First-principles data

We ran DFT (r2SCAN) on a (010)-oriented surface of Al6Pd5 (C2/m) (d_slab = 12.6 Å) and found that its work function Φ is 4.7 eV.

We ran WC on In2Hf6N (P-3m1) and found that its density of electronic states g(E) within roughly 0.4 eV on either side of the Fermi level is 0.871 states/eV per atom.